Formula	Method	Remark	Result
PdHg (110) [P4/mmm]/Te2O5 (001) [P21]	r²SCAN+rVV10 with HSE06 band edges	this method failed a lab check: a barrier's change between two metals on one substrate	n-type barrier height 0.25 eV; p-type barrier height 3.08 eV
In0.375Ga0.625As0.1875Sb0.8125/InAs0.625P0.0625Sb0.3125 on InAs(001)	HSE06 + SOC	-	E_c(InAs0.625P0.0625Sb0.3125) - E_c(In0.375Ga0.625As0.1875Sb0.8125) -0.503 eV; E_v(In0.375Ga0.625As0.1875Sb0.8125) - E_v(InAs0.625P0.0625Sb0.3125) 0.291 eV; calculated E_g(In0.375Ga0.625As0.1875Sb0.8125) 0.279 eV; calculated E_g(InAs0.625P0.0625Sb0.3125) 0.067 eV